K₂SiP₂ (#72); HSE06; calculated smallest direct band-gap energy E_g,dir: 2.55 eV
LiMgPd₂ (#225); phonons alone in PBEsol, at 300 K; 300 K mean free path of conduction electrons: 43.6 nm
AcCuTl (#187); PBE; volume: 28 Å³ per atom
Na32PdO15 (Im-3m); r²SCAN; volume: 14 Å³ per atom
CsGaO₂ (#15); r2SCAN, of the electrons alone, at long wavelengths; refraction index: 1.660; birefringence δ: 0.115
BaAg2S2 (P-3m1); r²SCAN; maximum eigenvalue of the hole effective-mass tensor: 1.30 m₀; vertical energy spacing from the valence band edge to the next band below: 0.00 eV; closest approach in energy of the next band to the lowest conduction band in the vicinity of the CBM: 1.59 eV; closest approach in energy of the top valence band to the next lower band around the VBM: 0.00 eV
LiCu₂Si (#225); PBE, from the Fermi surface; average plasma frequency ω_p: 7.58 eV
LuYTe₆ (#38); r2SCAN+rVV10, for the best-conducting or the mean polarisation; lowest plasmon energy for the most conductive or the average polarisation: 16.79 eV